Computed values

## vitreous SrTiO₃, reaction Ti-O + NH3 → Ti-NH2 + H-O of one molecule with one Ti-O bond, at one 1.78 Å bond picked as typical, with the attacked Ti bonded to 4 O, and the leaving O to 1 Ti and 3 Sr at angles of 99°, 108° and 133° to the bond, with the molecule beside it, before it reacts
r2SCAN+rVV10 results
remark: a learned potential made the glass; other bonds change too
q_Bader(attacked Ti): 2.15 e
QTAIM charge of the leaving O atom: -1.27 e
QTAIM charge of the molecule's N atom: -1.45 e
atoms-in-molecules (AIM) net charge of the transferred hydrogen: 0.48 e

## vitreous TiO₂, reaction Ti-O + H2S → Ti-SH + H-O of one molecule with one Ti-O bond, at one 2.17 Å bond picked as typical, with the attacked Ti bonded to 6 O, and the leaving O to 3 Ti at angles of 102° and 112° to the bond, with the molecule beside it, before it reacts
r2SCAN+rVV10 results
remark: a learned potential made the glass; other bonds change too
q_Bader(attacked Ti): 2.24 e
QTAIM charge of the leaving O atom: -1.16 e
QTAIM charge of the molecule's S atom: -0.04 e
atoms-in-molecules (AIM) net charge of the transferred hydrogen: 0.06 e